First-principles data

Tm-doped polar orthorhombic ZrO2 (Pca2₁) with Tm on 12.5% of cation sites and charge-compensating vacancies on 3.12% of O sites, stress-free, one quasi-random Zr28Tm4O62 cell by r2SCAN+rVV10 (remark: not checked against measurements) -> ε_∞ (mean) 4.89